rev-vdW-DF2 gives a thin (110)-oriented layer of TiIrO4 (approximately 9 Å in thickness, {100}-oriented in the parent tetragonal frame, sulfur in place of the outermost oxygen) a vacuum work function of 6.1 eV. r2SCAN gives a monoclinic FePt2Ni6(001) slab in C2/m (21.6 Å thick film) a magnetic moment of 0.9 Bohr magnetons per atom. r2SCAN predicts that an orthorhombic Al2SSe2(100) slab in Imm2 (11.4 Å thick film) has an E_vac − E_CBM of 3.7 eV. HSE03 predicts that a thin (110)-oriented layer of ZrNi2Ga (roughly 8 Å in thickness, outermost Ga sites occupied by Al) has a calculated E_gap of 0.0 eV. vdW-DF2 predicts that an Al(O) center (site 2 of 2) in rhombohedral SrNi4O8 in R-3m (1 in every 16 substituted) (remark: doubtful: it includes the strain energy of another functional's geometry) has a substitution energy of -3.7 eV. PBEsol predicts that a cubic Sr2Ca6Ir(111) slab in Fm-3m (13.0 Å thick film) has a vacuum work function of 2.7 eV. HSE06 predicts that a Ta(Mg) center in NiAs-type magnesium telluride in P6_3/mmc (1 in every 36 substituted) has a substitution energy of 2.8 eV. PET-OMat-S (machine-learned potential) predicts that a neutral v(Fe) center in tetragonal FeRh2Al3 in P4/mmm (24-atom supercell, elemental reference states) has a formation energy E_f of 1.0 eV.